DFT results

| formula | space group | case | method | remark | result |
|---|---|---|---|---|---|
| Y2Pt5Si2 | P4/mmm, No. 123 | - | vdW-DF3-opt2 | doubtful | average DOS within approximately ±0.2 eV of the Fermi level 0.371 states/eV per atom |
| MgCd3S3Se | Pmmm, No. 47 | biaxially strained by -0.75% in the (100) plane | optB88-vdW | - | average DOS within approximately ±0.2 eV of the Fermi level 0.136 states/eV per atom; E_strain 0.944 meV atom⁻¹; mean in-plane normal stress in the tension-positive convention -0.994 GPa |
| Au2NiSn | R3m, No. 160 | - | r2SCAN | - | average DOS within approximately ±0.2 eV of the Fermi level 0.521 states/eV per atom; average electron speed at the Fermi level 6.497 10⁵ m/s |
| Zr3S3Se2Te | P3m1 | +1.6% biaxial strain in the (0001) plane, other dimensions held | GFN1-xTB (tight binding) | - | average DOS within approximately ±0.2 eV of the Fermi level 0.547 states/eV per atom |